DFT results

Within GGA-PBEsol, NiPdPtCr (P2/m, no. 10) (biaxially strained by -1.6% in the (010) plane) is found to have a total magnetic moment per atom of 0.00 μB/atom.

NiPtCo2Fe6 (P4mm, no. 99) was studied in HSE, where its total magnetic moment per atom equals 2.37 μB/atom.

Ag3CuRu2 (Amm2) was studied in LDA, where its total magnetic moment per atom equals 0.00 μB/atom.

Within r²SCAN, Nb3WCo2Ge3 (Amm2) is found to have a total magnetic moment per atom of 0.15 μB/atom.

Within OFR2, NiCo3 (R-3m, no. 166) is found to have a total magnetic moment per atom of 1.42 μB/atom.

Ni4PtPd2Mn (P4/mmm, no. 123) was studied in OFR2, where its total magnetic moment per atom equals 0.91 μB/atom.

Fe7Si2O12 (C2/c, no. 15) was studied in LDA, where its total magnetic moment per atom equals 1.31 μB/atom.

CoTi (Pm-3m, no. 221) was studied in GGA-PBEsol, where its total magnetic moment per atom equals 0.35 μB/atom.

VSnTaS6 (Cm) was studied in rev-vdW-DF2, where its total magnetic moment per atom equals 0.11 μB/atom.

Within LDA, W2FeB2 (P4/mbm) is found to have a total magnetic moment per atom of 0.29 μB/atom.

Ag5CrP (P4/mmm, no. 123) was studied in GGA-PBEsol (remark: not the ground state), where its total magnetic moment per atom equals 0.64 μB/atom.

NbCo2 (P63/mmc) was studied in r2SCAN-L, where its total magnetic moment per atom equals 0.47 μB/atom.